Calculated properties

HISS+SOC run on B4PAs2Sb (R3m) finished: computed Eg = 1.3 eV
PET-OMat-S (machine-learned potential) run on Cu2HgSnSe2Te2 (Fmm2) finished: bulk modulus B = 47 GPa
PET-MAD-S 1.6 (machine-learned potential) run on Hg2SnGeAs3P (P1) finished: Voigt–Reuss–Hill shear modulus = 26.97 GPa, VRH-averaged elastic modulus E = 70.51 GPa, highest Γ-point phonon frequency of the simulation cell = 328.4 1/cm, energy relative to the composition-weighted average of Hg2SnGeP4 and Hg2SnGeAs4 in their I-4 forms = 0.949 meV/atom, VRH Poisson's ratio = 0.307, longitudinal wave velocity of the polycrystalline aggregate = 3.792 km/s
DFT (LDA) run on ScAgCuSn (F-43m) finished: average DOS within approximately ±0.2 eV of the Fermi level = 0.348 states/eV per atom, average vF = 7.202 10⁵ m/s